PBE+D3(BJ) run on Pt1 S1 Se3 Sn1 in P3m1 finished: volume = 21.9 Å³ per atom
DFT (PBEsol) run on Br1 Cl1 K2 O6 in R3m, uniaxial strain ε = +1.2% along [1-100] finished: computed E_gap = 4.32 eV
mBJ run on I1 K1 Mg1 Ni1 O6 in P312, under biaxial strain of +2.4% in the (0001) plane finished: effective mass of electrons = 1.30 mₑ
SevenNet-l3i5 (machine-learned potential) run on Ag3 Co3 Sn2 in R3m finished: volume = 15.9 Å³ per atom
DFT (LDA) run on Ga5 In1 P6 in Cm finished: computed minimum vertical band gap = 0.906 eV
DFT (PBEsol) run on ordered W₀.₅Mo₀.₅Se₂, two-dimensional (2D) nanosheet finished: conduction band minimum below the vacuum level = 3.63 eV
DFT (r2SCAN) run on Al1 Ga1 Lu2 O1 S5 in Cm (remark: doubtful: it includes the strain energy of another functional's geometry) finished: E_f = -1.78 eV per atom
SevenNet-l3i5 (machine-learned potential) run on Al5 Ga1 N6 in P31m finished: volume = 10.8 Å³ per atom